First-principles data

| crystal | symmetry | theory | calculated density [g/cm³] | mean NN distance [Å] | cell length a [Å] | b lattice parameter [Å] | c-axis length [Å] | angle β between the conventional lattice vectors a and c [degrees] |
|---|---|---|---|---|---|---|---|---|
| barium thallium indium antimonide Ba₂TlInSb₂ | Cm | DFT-PBEsol | 6.309 | 3.144 | 23.90 | 4.766 | 8.246 | 110.2 |